PET-OMat-S+D3(BJ) (machine-learned potential) predicts that Zn2CaS2Se (P3m1) has a lowest optical phonon frequency at Γ (imaginary shown as negative) of 18.19 cm⁻¹.
PET-OMAD-S (machine-learned potential) gives SnSi3C4 (P3m1) a lowest optical phonon frequency at Γ (imaginary shown as negative) of 109.2 cm⁻¹.